Calculated properties

PtSe2 monolayer on a polar CuBiP2S6 monolayer, √3 × √3 R30° on 1 × 1, polar layer strained to fit, switching from the away-from-PtSe2 to the toward-PtSe2 dipole state by optB86b-vdW (remark: not checked against measurements) => Δ[φ(vacuum above) − φ(vacuum below)] 0.622 V, Δ[⟨φ⟩(PtSe2 atoms) − ⟨φ⟩(polar-layer atoms)] 0.387 V
monolayer SnS2 on a polar monolayer of α-In2Se3-type In2Te3, 2×2 on √3×√3 cells, rotated by 30°, the polar layer strained to fit, as the polar layer's dipole switches from away from SnS2 to toward it by rev-vdW-DF2 (remark: not checked against measurements; rough, as the gap is nearly or fully closed) => Δ[φ(vacuum above) − φ(vacuum below)] 0.979 V, Δ[⟨φ⟩(SnS2 atoms) − ⟨φ⟩(polar-layer atoms)] 0.152 V